Calculated properties

- magnesium atom replacing tin in a free-standing 1T-SnSe2 monolayer: HSE06 (remark: a charge is only barely stable; such values missed their lab check) charge-state transition level (0/2-) referenced to the VBM 1.38 eV, charge-state transition level (0/2-) under the CBM 0.14 eV, absolute (0/-2) transition level (vacuum level = 0) -5.20 eV
- aluminum arsenide (AlAs), O dopant on an As site, spin-polarized, total moment 1 μB at charge state 0 and 0 μB at charge state -1: r2SCAN (remark: such values missed their lab check) reorganisation energy λ for q = 0, starting at the q = -1 equilibrium geometry 0.86 eV, reorganisation energy λ for q = -1, starting at the q = 0 equilibrium geometry 0.64 eV
- added Mo atom in a-ZrO2, net charge +6, mean of per-cell minimum-energy sites: r2SCAN (remark: this method missed its lab check; a learned potential made the glass) NN distance around Mo 1.80 Å
- monoclinic zirconium dioxide (P2_1/c, no. 14), Sc dopant on a Zr site adjacent to an Al dopant on a Zr site, charge -1, spin 1/2, about C1 symmetry, nucleus: Zr with 7 O at 2.05 to 2.31 Å, 2.31 Å from the atom with the most spin: HSE06 (remark: this charge is never the stable one; the isotropic part is numerically unsure by about 3 MHz; the isotropic part lacks core polarization) ⁹¹Zr principal hyperfine coupling constant of smallest magnitude 9.18 MHz, ⁹¹Zr principal hyperfine coupling constant of intermediate magnitude 9.61 MHz, zirconium-91 principal hyperfine coupling (largest in magnitude) 11.2 MHz
- polar orthorhombic (Pca21) ZrO2 with Er on 6.25% of the cation sites and compensating vacancies on 1.56% of the O sites, clamped to the polar phase's (111) plane at -2% biaxial strain, in its own lowest orientation, one quasi-random Zr30Er2O63 cell: r2SCAN+rVV10 average AIM (Bader) charge of Er 2.19 e, average AIM (Bader) charge of Zr 2.68 e, average AIM (Bader) charge of O -1.35 e
- amorphous InZnO_x (In/Zn = 2/1), In atom (bonded to 5 O; to 4 O without the defect; 2.87 Å from the defect) at interstitial H (charge +1; as a hydroxyl; nearest metals In at 2.6 Å, In at 2.7 Å, In at 2.8 Å, In at 2.9 Å and In at 3.0 Å): r2SCAN (remark: not checked against measurements; a learned potential made the glass; without the cell's charged background, about 0.2 eV higher per unit of positive charge; with the core hole its sign may differ) initial-state In 1s binding energy relative to the average for indium in the defect-free film 0.32 eV, initial-state In 1s core-level shift (CLS) from the same atom's binding energy in the pristine structure 0.03 eV
- N on C's site with added H near the interface of nitrided SiO2 on the polar faces of 4H-SiC, depth 6.4 Å into 4H-SiC measured from interface 1, the (0001) Si face of 4H-SiC facing nitrided SiO2: HSE06 (remark: one site in one model; not checked against measurements) passivation reaction energy Er w.r.t. H2 molecules, with the Fermi energy at the centre of the 4H-SiC band gap (negative values exothermic) 1.78 eV
- amorphous InGaO_x (In/Ga = 2/1), O atom (bonded to 4 In; 3.49 Å from the defect) at an O vacancy holding two H (charge 0; as two H on metals; the missing O was bonded to 2 In and 1 Ga; nearest metals Ga at 1.9 Å, In at 2.0 Å, In at 2.1 Å, In at 3.4 Å and In at 3.8 Å): r2SCAN (remark: not checked against measurements; a learned potential made the glass; the structure isn't a minimum in HSE06; includes a lasting rearrangement of the glass; with the core hole its sign may differ) initial-state O 1s binding energy relative to the average for oxygen in the defect-free film 0.05 eV, initial-state O 1s core-level shift (CLS) from the same atom's binding energy in the pristine structure 0.03 eV
- the gas-phase abstraction ScBr3 + GeH3 → ScBr2 + GeH3Br: transition-state theory with Eckart tunneling on ωB97M-V//ωB97X-D3(BJ) (remark: not checked against measurements; in ωB97M-V at 300 °C it's limited by the products' separation, so only an upper bound; a lower saddle may exist; overstated, as the saddle lies below the reactants) log10 per-collision reaction probability (HPL, 100 °C) -8.8, log10 per-collision reaction probability (HPL, 200 °C) -7.0, log10 per-collision reaction probability (HPL, 300 °C) -5.8, log10 per-collision reaction probability (HPL, 400 °C) -4.9
- α-cristobalite SiO2(101) surface with a single-silanol density of 4.9 nm⁻², reaction O-H* + Sb(NMe2)3 → O-Sb(NMe2)2* + HNMe2 (first ligand exchange), 1.63 nm² simulation cell: ωB97M-V//r2SCAN+rVV10 with a CCSD(T) cluster correction (remark: r2SCAN+rVV10 missed its lab check on barriers; a barrierless path may exist) activation energy from the adsorbed state 0.20 eV, ΔE‡ measured from the infinitely separated reactants -0.85 eV, reverse reaction barrier measured from an intermediate 0.27 eV, overall kinetic barrier for reaction and desorption (largest cumulative climb between any state and a later one) 0.20 eV
- cobalt aluminide (CoAl) (Pm-3m, no. 221), one-dimensional strain normal to (111), laterally clamped: r2SCAN (remark: run without spin, though a magnetic state lies lower at the highest stress) elastic strain energy per atom under a tensile strain of 36% 743.6 meV per atom
- initially bare rutile GeO2(110), after adsorbing 8.4 HF per nm², 1.07 nm² cell: r2SCAN+rVV10 (remark: from a provisional projection; sensitive to the slab's thickness) average ICOHP of the H-O bonds for added H coordinated to 1 O -8.92 eV, average covalent bond order ICOBI between H and O for newly added H bonded to 1 O 0.70
- Ru(0001) (clean), band of the in-plane vibration of H bonded to three Ru (mixed with the up-and-down vibration of H bonded to three Ru; the highest in wavenumber of 3 such; one mode per cell) at the reacting site after the step SiH2Cl* → SiH2* + Cl* (earlier: SiH2Cl2 dissociates at its bond to Cl), slab model with a cell area of 1.0 nm²: PBEsol (remark: not checked against measurements; two H had left the Si atom beforehand, which the equation doesn't show; the product may have lower forms) infrared intensity per cell for polarization perpendicular to the surface 0.1 km/mol
- AlN(10-10), outermost Al atoms each bonded to one NH2, outermost N atoms each bonded to one H, reaction N-H* + AlHMe2 → N-AlMe2* + H2 (first ligand exchange), 0.93 nm² simulation cell: HSE06-D3(BJ)//r2SCAN+rVV10 (remark: not checked against measurements) adsorption energy before reaction (negative if bound) -1.81 eV, energy change on going from the separated reactants to the separated products -2.09 eV, E(separated products, best site found) − E(separated reactants) -2.44 eV, reaction energy ΔE, separated reactants → adsorbed products (before desorption) -0.97 eV
- Co(CH3C(O)CC(CH3)O)(acac)2 adsorbed on Co/Si-terminated CoSi2(110), acac: acetylacetonate: rev-vdW-DF2 (remark: some starts fell apart, so it may be short-lived) smallest bond length between Co of the adsorbate and Si of the surface 2.28 Å, shortest Co_ads–Co_surf distance 2.62 Å, smallest bond length between C of the adsorbate and Si of the surface 1.94 Å, smallest bond length between O of the adsorbate and Si of the surface 1.74 Å, smallest bond length between C of the adsorbate and Co of the surface 2.15 Å, smallest bond length between O of the adsorbate and Co of the surface 1.98 Å
- bare Co(0001), surface Co atom (bonded to 9 Co, and to Cl of the adsorbate; 0.1 Å above the adsorbate-free surface's top heavy atom; one of 4 alike) beside reacted WOCl4 (split into Cl3OW (on Co) and Cl (on Co)), coverage 1.19 per nm²: RPBE ΔSCF on r2SCAN+rVV10 geometries (remark: its lab check passed, but had no case like this; its calibration, in a metal, may not carry over; other products may be lower; about the mean of a spin-split line) binding energy of the Co 2p3/2 photoemission line (zero at the Fermi level, calibrated using one measured line) 778.10 eV